{"compound": "Li2SrTa2O7", "space_group": "Cmcm", "method": "DFT-r2SCAN", "electron density of states mass [m_e]": 1.3, "effective density of conduction states at 300 K [per cm³]": 3.8e+19, "distance to the next conduction band [eV]": 0.08, "hole mass [m_e]": 3.5, "hole density of states mass [m_e]": 4.0, "effective density of valence states at 300 K [per cm³]": 2e+20}
{"compound": "Ti4CrAl3", "space_group": "P4/mmm", "method": "DFT-r2SCAN", "electrons per atom (filled shells, Ti 3d)": 3.0, "band centre from the Fermi level (filled shells, Ti 3d) [eV]": -1.69, "electrons per atom (filled shells, Cr 3d)": 5.3, "band centre from the Fermi level (filled shells, Cr 3d) [eV]": -1.50, "electrons per atom (filled shells, Al 3p)": 2.4, "band centre from the Fermi level (filled shells, Al 3p) [eV]": -3.08}
{"compound": "Pu3NH5", "space_group": "C2/c", "method": "DFT-r2SCAN", "energy above hull [meV/atom]": 44, "cohesive energy [eV/atom]": 3.68, "density [g/cm³]": 10.63, "formation energy with spin-orbit coupling [eV/atom]": -0.771}
{"compound": "SnAs3", "space_group": "R-3m", "method": "DFT-r2SCAN", "mean Bader basin volume (Sn) [Å³]": 23.8, "mean Bader basin volume (As) [Å³]": 24.6}
{"compound": "ScTe (scandium monotelluride)", "space_group": "P63/mmc", "method": "DFT-r2SCAN", "plasma frequency [eV]": 2.26, "rms Fermi velocity [×10⁵ m/s]": 2.82, "resistivity times mean free path [×10⁻¹⁶ Ω m²]": 31.0, "lowest plasma frequency [eV]": 1.73, "highest plasma frequency [eV]": 2.49, "resistivity times mean free path along best axis [×10⁻¹⁶ Ω m²]": 27.3}
{"compound": "YAgAu4Al2", "space_group": "R-3m", "method": "DFT-r2SCAN", "nearest neighbours (Au–Al) [Å]": 2.65, "nearest neighbours (Ag–Au) [Å]": 2.82, "nearest neighbours (Y–Au) [Å]": 3.03}
{"compound": "LaCu11Al", "space_group": "C2/m", "method": "DFT-r2SCAN", "states at the Fermi level [per eV per atom]": 0.33}
{"compound": "Sr5Ge2Si", "space_group": "I4/mcm", "method": "DFT-r2SCAN", "formation energy [eV per atom]": -0.59}